V_C near the 4H-SiC/SiO2 interface, SiO2 on both polar faces, 0.6 Å into the 4H-SiC from interface 2, the C face, (000-1), of 4H-SiC against SiO2, at a site bonded to 4 Si by r²SCAN (remark: one site in one model; the defect moves or rebonds away from this site; the same calculation in HSE06 missed its lab check) → +2/+1 CTL referenced to the 4H-SiC VBM 0.94 eV, +1/0 CTL referenced to the 4H-SiC VBM 1.59 eV